crystal, space group, system, theory, calculated bandgap [eV]
Ba3 O1 Sc1, Pm-3m, -, WC, 0.00
Ag1 Al4 Cu1, P3m1, "(11-20) surface, 8.5 Å film", MVS, 0.00